First-principles data

Calculations on BaZnAlGe2 in I-4m2 with r2SCAN meta-GGA yield a ħω_p of 3.94 eV, a square root of the mean-square Fermi velocity of 6.51 ×10⁵ m/s, a λ × ρ_0 of 21.7 ×10⁻¹⁶ Ω m², a minimum plasma energy ħω_p of 3.74 eV, a Drude plasma energy (maximum over directions) of 4.30 eV and a resistivity–mean free path product along the best axis of 19.2 ×10⁻¹⁶ Ω m².
With r²SCAN+U, we obtain for RbNiTc2O8 in C2/m a ħω_p of 0.55 eV, a square root of the mean-square Fermi velocity of 0.96 ×10⁵ m/s, a λ × ρ_0 of 170 ×10⁻¹⁶ Ω m², a minimum plasma energy ħω_p of 0.17 eV, a Drude plasma energy (maximum over directions) of 0.80 eV and a resistivity–mean free path product along the best axis of 84.7 ×10⁻¹⁶ Ω m².
Calculations on FeNi3 in Pmmn with r2SCAN meta-GGA yield a ħω_p of 5.94 eV, a square root of the mean-square Fermi velocity of 4.50 ×10⁵ m/s, a λ × ρ_0 of 9.30 ×10⁻¹⁶ Ω m², a minimum plasma energy ħω_p of 5.79 eV, a Drude plasma energy (maximum over directions) of 6.11 eV and a resistivity–mean free path product along the best axis of 9.00 ×10⁻¹⁶ Ω m².
With r2SCAN meta-GGA, we obtain for CaCo2P2 in I4/mmm a ħω_p of 4.40 eV, a square root of the mean-square Fermi velocity of 4.82 ×10⁵ m/s, a λ × ρ_0 of 12.9 ×10⁻¹⁶ Ω m², a minimum plasma energy ħω_p of 4.14 eV, a Drude plasma energy (maximum over directions) of 4.89 eV and a resistivity–mean free path product along the best axis of 11.0 ×10⁻¹⁶ Ω m².
With r2SCAN meta-GGA, we obtain for TaAu3 in P-6m2 a ħω_p of 5.71 eV, a square root of the mean-square Fermi velocity of 7.29 ×10⁵ m/s, a λ × ρ_0 of 11.5 ×10⁻¹⁶ Ω m², a minimum plasma energy ħω_p of 4.81 eV, a Drude plasma energy (maximum over directions) of 6.11 eV and a resistivity–mean free path product along the best axis of 10.5 ×10⁻¹⁶ Ω m².
With r2SCAN meta-GGA, we obtain for NiPd6Cu5 in Cmmm a ħω_p of 5.18 eV, a square root of the mean-square Fermi velocity of 6.70 ×10⁵ m/s, a λ × ρ_0 of 14.1 ×10⁻¹⁶ Ω m², a minimum plasma energy ħω_p of 4.90 eV, a Drude plasma energy (maximum over directions) of 5.41 eV and a resistivity–mean free path product along the best axis of 12.8 ×10⁻¹⁶ Ω m².
Calculations on Ca2Ni4GeP3 in P-4m2 with r2SCAN meta-GGA yield a ħω_p of 4.64 eV, a square root of the mean-square Fermi velocity of 4.74 ×10⁵ m/s, a λ × ρ_0 of 11.2 ×10⁻¹⁶ Ω m², a minimum plasma energy ħω_p of 3.97 eV, a Drude plasma energy (maximum over directions) of 4.94 eV and a resistivity–mean free path product along the best axis of 9.93 ×10⁻¹⁶ Ω m².
With r2SCAN meta-GGA, we obtain for CuTaVS4 in Imma a ħω_p of 1.55 eV, a square root of the mean-square Fermi velocity of 2.20 ×10⁵ m/s, a λ × ρ_0 of 50.2 ×10⁻¹⁶ Ω m², a minimum plasma energy ħω_p of 0.96 eV, a Drude plasma energy (maximum over directions) of 1.92 eV and a resistivity–mean free path product along the best axis of 36.5 ×10⁻¹⁶ Ω m².
Calculations on CaMg9Zn3 in C2/m with r2SCAN meta-GGA yield a ħω_p of 5.04 eV, a square root of the mean-square Fermi velocity of 7.63 ×10⁵ m/s, a λ × ρ_0 of 15.9 ×10⁻¹⁶ Ω m², a minimum plasma energy ħω_p of 4.69 eV, a Drude plasma energy (maximum over directions) of 5.57 eV and a resistivity–mean free path product along the best axis of 13.8 ×10⁻¹⁶ Ω m².
With r²SCAN+rVV10, we obtain for Rb4KCe3Se8 in R-3m a ħω_p of 0.08 eV, a square root of the mean-square Fermi velocity of 0.07 ×10⁵ m/s, a λ × ρ_0 of 669 ×10⁻¹⁶ Ω m², a minimum plasma energy ħω_p of 0.01 eV, a Drude plasma energy (maximum over directions) of 0.09 eV and a resistivity–mean free path product along the best axis of 454 ×10⁻¹⁶ Ω m².
With r2SCAN meta-GGA, we obtain for Li2IrIn in F-43m a ħω_p of 6.18 eV, a square root of the mean-square Fermi velocity of 8.79 ×10⁵ m/s and a λ × ρ_0 of 11.5 ×10⁻¹⁶ Ω m².
With r2SCAN meta-GGA, we obtain for Ba2PdGe2 in C2/m a ħω_p of 2.05 eV, a square root of the mean-square Fermi velocity of 3.37 ×10⁵ m/s, a λ × ρ_0 of 42.3 ×10⁻¹⁶ Ω m², a minimum plasma energy ħω_p of 0.84 eV, a Drude plasma energy (maximum over directions) of 2.67 eV and a resistivity–mean free path product along the best axis of 26.0 ×10⁻¹⁶ Ω m².
With r2SCAN meta-GGA, we obtain for La2IrPtZn in P4/nmm a ħω_p of 3.22 eV, a square root of the mean-square Fermi velocity of 4.58 ×10⁵ m/s, a λ × ρ_0 of 24.0 ×10⁻¹⁶ Ω m², a minimum plasma energy ħω_p of 1.88 eV, a Drude plasma energy (maximum over directions) of 3.72 eV and a resistivity–mean free path product along the best axis of 18.8 ×10⁻¹⁶ Ω m².
With r2SCAN meta-GGA, we obtain for cubic perovskite SrNbO3 in Pm-3m a ħω_p of 4.83 eV, a square root of the mean-square Fermi velocity of 7.00 ×10⁵ m/s and a λ × ρ_0 of 14.7 ×10⁻¹⁶ Ω m².
Calculations on Ca2Pt2Ge in Fdd2 with r2SCAN meta-GGA yield a ħω_p of 2.84 eV, a square root of the mean-square Fermi velocity of 4.42 ×10⁵ m/s, a λ × ρ_0 of 30.0 ×10⁻¹⁶ Ω m², a minimum plasma energy ħω_p of 1.78 eV, a Drude plasma energy (maximum over directions) of 3.72 eV and a resistivity–mean free path product along the best axis of 20.0 ×10⁻¹⁶ Ω m².
With r²SCAN+rVV10, we obtain for Ca4Au2Bi5 in P2/m a ħω_p of 5.19 eV, a square root of the mean-square Fermi velocity of 8.67 ×10⁵ m/s, a λ × ρ_0 of 17.2 ×10⁻¹⁶ Ω m², a minimum plasma energy ħω_p of 3.01 eV, a Drude plasma energy (maximum over directions) of 7.61 eV and a resistivity–mean free path product along the best axis of 9.31 ×10⁻¹⁶ Ω m².